First-principles data

Formula & Symmetry & Case & Method & Remark & Result & experiment \\
\hline
Zn2Al3 & P-3m1 & (11-20) surface, 9.8 Å film & DFT (r2SCAN) & - & work function 4.24 eV & - \\
(110) RhNb surface & Pmma & d$_{slab}$ = 3.7 Å & hybrid DFT (HSE06) & - & calculated band gap 0.00 eV & bulk RhNb (L1_0, P4/mmm): band gap = 0 eV (a metal, no gap) \\
VNbTaO$_{6}$ & Cm & - & hybrid DFT (HSE06) & - & magnetic moment 0.33 μB per atom & - \\
Pb$_{2}$NiPtO$_{6}$ & R3 & Vac$_\text{Pt}^{×}$ center, 40 atoms/cell & HSE12 & not the ground state & net spin moment of the cell 10.25 μB; largest spin moment on one atom 1.790 μB & - \\
Ta5Pt & Cmmm & (010) surface, 20.2 Å film & DFT-PBEsol & - & surface energy 3.09 J/m² & - \\
(001) Ag$_{2}$SrTe$_{2}$ surface & C2/c & d$_{slab}$ = 10.1 Å & DFT (r2SCAN) & - & surface energy 0.21 J/m² & - \\
BiSnAu & P3m1 & - & OFR2 & - & density of states within about 0.2 eV of the Fermi level 0.475 states/eV per atom; mean Fermi velocity 10.61 10⁵ m/s & - \\
(101) CuYbSb$_{2}$ surface & P4/nmm & d$_{slab}$ = 11.7 Å & hybrid DFT (HSE06) & - & calculated band gap 0.00 eV & - \\
Zr$_{2}$C & P$\bar{3}$m1 & Ti$_\text{Zr}$ center, Ti doping level: 5.56% & DFT-PBEsol & - & density of states within about 0.4 eV of the Fermi level 0.834 states/eV per atom & - \\
(010) NiNbHfSi$_{2}$ surface & C2/m & d$_{slab}$ = 5.7 Å & MACE-MPA-0 (machine-learned potential) & - & surface energy 2.25 J/m² & - \\
CuIr$_{2}$Ti & P4/mmm & Vac$_\text{Ir}^{×}$ center, 32 atoms/cell & DFT-PBEsol & - & density of states within about 0.4 eV of the Fermi level 0.686 states/eV per atom & - \\
(001) Ti$_{2}$NiO$_{5}$ surface & Cmcm & d$_{slab}$ = 4.9 Å & EV93 & - & ionization energy 4.29 eV & - \\
HfRb$_{2}$Cl$_{6}$ & - & slab model of the (10$\bar{1}$1) surface, thickness ≈ 12 Å, indexed as {111} in the underlying cubic cell & mTASK & - & ionization energy 7.46 eV & - \\
(11$\bar{2}$0) AlRuTi$_{4}$N$_{2}$ surface & P$\bar{6}$m2 & d$_{slab}$ = 7.3 Å & DFT (r2SCAN) & - & work function 3.44 eV & - \\
InScYN$_{3}$ & P2/m & Vac$_\text{Y}^{×}$ center, 24 atoms/cell & mBEEF & - & net spin moment of the cell 3 μB; largest spin moment on one atom 0.434 μB & - \\
(100) ZnCd$_{2}$SeTe$_{2}$ surface & I$\bar{4}$m2 & d$_{slab}$ = 4.4 Å & TASK & - & electron affinity 2.61 eV & - \\
(11$\bar{2}$0) NiBaF$_{6}$ surface & R$\bar{3}$m & d$_{slab}$ = 7.3 Å & hybrid DFT (HSE06) & - & calculated band gap 4.25 eV & - \\
(010) AlSb surface & Cm & d$_{slab}$ = 9.6 Å & DFT (r2SCAN) & - & calculated band gap 0.00 eV & bulk AlSb (cubic, F-43m): band gap = 1.62 eV (298 K) \\
Zr6CuTe2 & P-62m & (10-10) surface, 6.6 Å film & r²SCAN+SOC & doubtful: it includes the strain energy of another functional's geometry & surface energy 1.34 J/m² & - \\
Nb$_{13}$Ti$_{3}$ & Amm2 & Sc$_\text{Nb}$ center (site 3 of 7), site fraction 1/26 & hybrid DFT (HSE06) & doubtful: the cells may differ in a second way, such as a distortion that only some of them made, so their differences needn't come from the stated change & substitution energy 0.49 eV & - \\
TaZrHf$_{2}$S$_{8}$ & C2/m & nanosheet, 2-layer & r²SCAN+D3(BJ)-ATM & - & density of states within about 0.2 eV of the Fermi level 0.387 states/eV per atom & - \\
PdAgZn2 & Fm-3m & (110) surface, 4.3 Å film & TM & doubtful & density of states within about 0.2 eV of the Fermi level 0.310 states/eV per atom & - \\
AlFeCo$_{2}$ & I4/mmm & - & DFT-PBEsol & - & volume 11.1 Å³ per atom & - \\
RbKOsO2F4 & Cm & - & DFT (LDA) & doubtful: it includes the strain energy of another functional's geometry & formation energy -2.23 eV per atom & - \\
Sc$_{2}$SbS & Pnma & - & DFT-PBEsol & - & volume 21.3 Å³ per atom & - \\
Ni$_{6}$MgAs$_{4}$ & P$\bar{6}$m2 & - & DFT (r2SCAN) & - & formation energy -0.33 eV per atom & - \\
Pb$_{2}$CdBeAs$_{4}$ & I$\bar{4}$2m & - & hybrid DFT (HSE06) & - & density of states within about 0.4 eV of the Fermi level 0.097 states/eV per atom & - \\
Li2TlAsS4 & I-42m & - & DFT-PBEsol & - & formation energy -0.65 eV per atom & - \\
In$_{3}$AuRh$_{2}$Y$_{3}$ & P$\bar{6}$2m & Cd$_\text{In}$ center, Cd doping level: 11.1% & r²SCAN+SOC & - & density of states within about 0.4 eV of the Fermi level 0.607 states/eV per atom & - \\
ordered Cd$_{0.25}$Mg$_{0.5}$Hg$_{0.25}$S$_{0.75}$Se$_{0.25}$ & Amm2 & - & optB88-vdW & doubtful: it includes the strain energy of another functional's geometry & formation energy -1.07 eV per atom & - \\
(0001) Pt$_{3}$V surface & P6$_{3}$/mmc & d$_{slab}$ = 8.9 Å & AM05 & - & work function 5.27 eV & - \\
SnGa$_{2}$Y$_{5}$ & Fmmm & Vac$_\text{Y}^{×}$ center (14-fold site), 32 atoms/cell & DFT (r2SCAN) & - & mean outward shift of the defect site's first shell of neighbours -0.029 Å; largest shift of a host atom 0.166 Å & - \\